[SevenNet-l3i5 (machine-learned potential)] MnZn13 (space group C2/m): formation energy per atom = -0.03 eV atom⁻¹
[DFT-HSE06] ScTaO4 (space group P-4m2): theoretical min. direct gap = 4.535 eV